Calculated properties

| Formula | Symmetry | System | Method | Remark | Result |
|---|---|---|---|---|---|
| dysprosium sesquioxide | Ia-3 | Si at the Dy position, 24d site, 6-fold O coordination, mean distance 2.28 Å | DFT-HSE06 | this charge state isn't settled | distance from the Si atom to its nearest neighbour, O (charge +1) 1.68 Å; displacement of the Si atom from the lattice site (charge +1) 0.35 Å; distance from the Si atom to its nearest neighbour, O (charge 0) 1.66 Å; displacement of the Si atom from the lattice site (charge 0) 0.38 Å; distance from the Si atom to its nearest neighbour, O (charge -2) 1.72 Å; displacement of the Si atom from the lattice site (charge -2) 1.07 Å |
| rhombohedral yttrium oxide fluoride | - | Si at the F position | DD-RSH-CAM | this charge state isn't settled | distance from the Si atom to its nearest neighbour, O (charge +5) 1.68 Å; displacement of the Si atom from the lattice site (charge +5) 2.03 Å; distance from the Si atom to its nearest neighbour, O (charge +3) 1.68 Å; displacement of the Si atom from the lattice site (charge +3) 2.36 Å; distance from the Si atom to its nearest neighbour, O (charge 0) 1.79 Å; displacement of the Si atom from the lattice site (charge 0) 1.74 Å |
| cubic SrTiO3 | Pm-3m | interstitial Si | DFT-HSE06 | - | distance from the Si atom to its nearest neighbour, O (charge +4) 1.60 Å |
| α-quartz GeO2 | P3121 | interstitial Si | DFT-HSE06 | the guest may have taken a host atom's site; this charge state isn't settled | distance from the Si atom to its nearest neighbour, O (charge +4) 1.58 Å; distance from the Si atom to its nearest neighbour, O (charge +2) 1.59 Å |
| dizinc stannate | P4122 | Si at the Zn position, substitutional on Wyckoff letter c (multiplicity 4), oxygen coordination number 4, mean neighbour distance 1.99 Å | DFT-HSE06 | - | distance from the Si atom to its nearest neighbour, O (charge +2) 1.66 Å; displacement of the Si atom from the lattice site (charge +2) 0.03 Å |
| hafnium zirconate | Cmmm | Si at the Hf position | DD-RSH-CAM | this charge state isn't settled | distance from the Si atom to its nearest neighbour, O (charge +4) 1.59 Å; displacement of the Si atom from the lattice site (charge +4) 0.79 Å; distance from the Si atom to its nearest neighbour, O (charge +3) 1.61 Å; displacement of the Si atom from the lattice site (charge +3) 0.70 Å; distance from the Si atom to its nearest neighbour, O (charge 0) 1.84 Å; displacement of the Si atom from the lattice site (charge 0) 0.00 Å |
| rutile SnO2 | P42/mnm | interstitial Si | DD-RSH-CAM | this charge state isn't settled | distance from the Si atom to its nearest neighbour, O (charge +4) 1.70 Å; distance from the Si atom to its nearest neighbour, O (charge +3) 1.70 Å; distance from the Si atom to its nearest neighbour, O (charge +2) 1.71 Å |
| ceria (ceric oxide) | Fm-3m | Si in an interstitial position | DFT-HSE06 | this charge state isn't settled | distance from the Si atom to its nearest neighbour, O (charge +4) 1.64 Å; distance from the Si atom to its nearest neighbour, O (charge +3) 1.64 Å |
| ferroelectric LiTaO3 | R3c | Si on O's site | DFT-r2SCAN | - | distance from the Si atom to its nearest neighbour, O (charge 0) 1.75 Å; displacement of the Si atom from the lattice site (charge 0) 0.80 Å; distance from the Si atom to its nearest neighbour, Li (charge -2) 2.32 Å; displacement of the Si atom from the lattice site (charge -2) 0.96 Å |
| zinc monoxide | - | Si in an interstitial position | DD-RSH-CAM | this charge state isn't settled | distance from the Si atom to its nearest neighbour, O (charge +4) 1.63 Å; distance from the Si atom to its nearest neighbour, O (charge +3) 1.62 Å |
| m-zirconium(IV) oxide | - | Si at the Zr position | DFT-HSE06 | this charge state isn't settled | distance from the Si atom to its nearest neighbour, O (charge +4) 1.68 Å; displacement of the Si atom from the lattice site (charge +4) 0.58 Å; distance from the Si atom to its nearest neighbour, O (charge +2) 1.65 Å; displacement of the Si atom from the lattice site (charge +2) 0.21 Å; distance from the Si atom to its nearest neighbour, O (charge 0) 1.64 Å; displacement of the Si atom from the lattice site (charge 0) 0.55 Å |
| α-aluminum(III) oxide | R-3c | Si at the O position | DFT-HSE06 | - | distance from the Si atom to its nearest neighbour, O (charge +2) 1.75 Å; displacement of the Si atom from the lattice site (charge +2) 1.09 Å; distance from the Si atom to its nearest neighbour, O (charge +1) 1.81 Å; displacement of the Si atom from the lattice site (charge +1) 0.83 Å; distance from the Si atom to its nearest neighbour, O (charge 0) 1.93 Å; displacement of the Si atom from the lattice site (charge 0) 0.68 Å |
| tungstia | P21/c | Si in an interstitial position | DFT-HSE06 | - | distance from the Si atom to its nearest neighbour, O (charge +4) 1.66 Å |
| YAG (Y3Al5O12) | Ia-3d | Si on Al's site, on the 24d site with 4 O neighbours at a mean 1.77 Å | DFT-r2SCAN | this charge state isn't settled | distance from the Si atom to its nearest neighbour, O (charge 0) 1.64 Å; displacement of the Si atom from the lattice site (charge 0) 0.01 Å |
| polar orthorhombic hafnium(IV) oxide | Pca21 | Si at the Hf position | DFT-HSE06 | this charge state isn't settled | distance from the Si atom to its nearest neighbour, O (charge -1) 1.68 Å; displacement of the Si atom from the lattice site (charge -1) 0.59 Å; distance from the Si atom to its nearest neighbour, O (charge -2) 1.75 Å; displacement of the Si atom from the lattice site (charge -2) 0.49 Å |
| α-gallium sesquioxide | - | Si at the Ga position | DD-RSH-CAM | - | distance from the Si atom to its nearest neighbour, O (charge +1) 1.77 Å; displacement of the Si atom from the lattice site (charge +1) 0.11 Å |